Calculated properties

crystal	system	functional	remark	result
gas-phase reaction between SnCl2 and GeH3 yielding SnCl and GeH3Cl by abstraction	-	PW6B95-D3(BJ)//ωB97X-D3(BJ)	-	Δ_rH(298 K) -6.4 kJ/mol
the gas-phase abstraction Rh(EtCp)(cod) + OH → Rh(cyclo[C(CHCH3)CHCHCHCH])(cod) + H2O	cod: 1,5-cyclooctadiene	ωB97M-V//ωB97X-D3(BJ)	this method missed its lab check on transition metals' reaction enthalpies	Δ_rH(298 K) -117.2 kJ/mol; molar Gibbs energy change on reaction at 100 °C and a pressure of 1 bar -123.8 kJ/mol; molar Gibbs energy change on reaction at 200 °C and a pressure of 1 bar -125.4 kJ/mol; molar Gibbs energy change on reaction at 300 °C and a pressure of 1 bar -127.1 kJ/mol; molar Gibbs energy change on reaction at 400 °C and a pressure of 1 bar -128.8 kJ/mol
gas-phase oxidative addition Rh(acac)(cod) + N2H4 → Rh(acac)(NH2)2(cod)	acac: acetylacetonate, cod: 1,5-cyclooctadiene	PBE0-D3(BJ)//ωB97X-D3(BJ)	the same calculation in ωB97M-V missed its lab check on transition metals' reaction enthalpies	Δ_rH(298 K) 37.2 kJ/mol
gas-phase ligand-exchange reaction SnH3(CH3) + BH3 → SnH4 + BH2CH3	-	PW6B95-D3(BJ)//ωB97X-D3(BJ)	not checked against measurements	Δ_rH(298 K) -35.6 kJ/mol
protonolysis reaction SiI2(OCH3)2(g) + HI(g) → SiI3OCH3(g) + CH3OH(g)	-	r2SCAN-D4//ωB97X-D3(BJ)	-	Δ_rH(298 K) 46.3 kJ/mol
gas-phase ligand-exchange reaction SiHI2CH2CH3 + Zn(C2H5)2 → SiI2(CH2CH3)2 + ZnH(C2H5)	-	PBE0-D3(BJ)//ωB97X-D3(BJ)	not checked against measurements	Δ_rH(298 K) -43.5 kJ/mol
gas-phase reaction between RhF6 and GeH3 yielding RhF5 and GeH3F by abstraction	-	r2SCAN-D4//ωB97X-D3(BJ)	the same calculation in ωB97M-V missed its lab check on transition metals' reaction enthalpies	Δ_rH(298 K) -254.3 kJ/mol
the gas-phase abstraction Cu(P(CH3)3)(acac) + O → Cu(P(CH2)(CH3)2)(acac) + OH	acac: acetylacetonate	r2SCAN-D4//ωB97X-D3(BJ)	the same calculation in ωB97M-V missed its lab check on transition metals' reaction enthalpies	Δ_rH(298 K) -47.2 kJ/mol
protonolysis reaction WO(NH2)2Cl2(g) + NH3(g) → WO(NH2)3Cl(g) + HCl(g)	-	CCSD(T)//ωB97X-D3(BJ)	the same calculation in ωB97M-V missed its lab check on transition metals' reaction enthalpies	Δ_rH(298 K) 25.6 kJ/mol
protonolysis reaction Ta(CH3O)5(g) + HCOOH(g) → Ta(CH3O)4(HCOO)(g) + CH3OH(g)	-	ωB97M-V//ωB97X-D3(BJ)	this method missed its lab check on transition metals' reaction enthalpies	Δ_rH(298 K) -48.0 kJ/mol; molar Gibbs energy change on reaction at 100 °C and a pressure of 1 bar -41.0 kJ/mol; molar Gibbs energy change on reaction at 200 °C and a pressure of 1 bar -39.3 kJ/mol; molar Gibbs energy change on reaction at 300 °C and a pressure of 1 bar -37.7 kJ/mol; molar Gibbs energy change on reaction at 400 °C and a pressure of 1 bar -36.1 kJ/mol
protonolysis reaction Ti(CH3)Cl3(g) + N2H4(g) → Ti(NH2NH)Cl3(g) + CH4(g)	-	PW6B95-D3(BJ)//ωB97X-D3(BJ)	the same calculation in ωB97M-V missed its lab check on transition metals' reaction enthalpies	Δ_rH(298 K) -159.4 kJ/mol
the gas-phase protolysis Rh(CH2CHCHCH2)Cp + PH3 → Rh(CH2CHCHCH2)(PH2) + CpH	-	PW6B95-D3(BJ)//ωB97X-D3(BJ)	the same calculation in ωB97M-V missed its lab check on transition metals' reaction enthalpies	Δ_rH(298 K) 172.6 kJ/mol
protonolysis reaction InF3(g) + H2O2(g) → In(OOH)F2(g) + HF(g)	-	PBE0-D3(BJ)//ωB97X-D3(BJ)	-	Δ_rH(298 K) 24.7 kJ/mol
gas-phase ligand exchange Hf(N(CH3)2)4 + AlH(CH3)2 → HfH(N(CH3)2)3 + Al(N(CH3)2)(CH3)2	-	r2SCAN-D4//ωB97X-D3(BJ)	not checked against measurements	Δ_rH(298 K) -3.6 kJ/mol
gas-phase ligand exchange MoH2(EtCp)2 + SiH3N(CH3)2 → MoH(N(CH3)2)(EtCp)2 + SiH4	-	r2SCAN-D4//ωB97X-D3(BJ)	not checked against measurements	Δ_rH(298 K) 69.6 kJ/mol
gas-phase abstraction Ir(acac)3 + H → Ir(CH3C(O)CHC(CH2)O)(acac)2 + H2	acac: acetylacetonate	PBE0-D3(BJ)//ωB97X-D3(BJ)	the same calculation in ωB97M-V missed its lab check on transition metals' reaction enthalpies	Δ_rH(298 K) -37.7 kJ/mol